According to rev-vdW-DF2//r²SCAN+rVV10, the etch step (*Si)2(*SiH)SiF + HF(g) + H2O(g) → (*Si)(*SiH)SiF2 + *SiH + H2O(g) (HF breaking the Si-Si back bond, with H2O as the proton's relay; biaxially strained by -2%) on H-terminated Si(100)-(2×1) (one H per dimer atom) (simulation box with 1.14 nm² in-plane area) (remark: r2SCAN+rVV10 missed its lab check on barriers; a higher saddle may lie on the way; the saddle covers only a later part of the step; the saddle covers only part of the step) has a reverse activation energy relative to the adsorbed products of 1.39 eV. At the ωB97M-V//r²SCAN+rVV10 level, the etch step (*O)SiF3 + HF(g) → *OH + SiF4(g) (HF breaking the last Si-O back bond, with a neighbouring group of the surface as the proton's relay; once the site has reacted with 1 HF) on amorphous SiO2 slab with an areal density of 4.1 OH per nm² (initial Si site coordination: 3 F at 1.56/1.57/1.57 Å + 1 O at 1.59 Å, A_cell = 1.45 nm²) (remark: r2SCAN+rVV10 missed its lab check on barriers; a higher saddle may lie on the way; a lower path may exist; one patch of a glass that a learned potential made; one site of one small amorphous model; the saddle covers only a later part of the step; the saddle covers only part of the step; the surface is metastable, as it has a lower form) shows a reverse activation energy from the adsorbed products of 2.04 eV. At the HSE06-D3(BJ)//r²SCAN+rVV10 level, the etch step (*Ge)(*GeH)(*Si)SiF + HF(g) + H2O(g) → (*Ge)(*Si)SiF2 + *GeH2 + H2O(g) (HF breaking the Si-Ge dimer bond, with H2O as the proton's relay) on Si0.5Ge0.5(100)-(2×1) surface, each dimer atom capped by one H (four-coordinate silicon site, initial bond distances 1.61 Å to fluorine, 2.36 Å to silicon, 2.39 and 2.45 Å to germanium, 1.22 nm² cell) (remark: r2SCAN+rVV10 missed its lab check on barriers; a higher saddle may lie on the way; a lower path may exist; one random arrangement of the alloy; the saddle covers only a later part of the step; the saddle covers only part of the step) shows a reverse activation energy from the adsorbed products of 1.67 eV.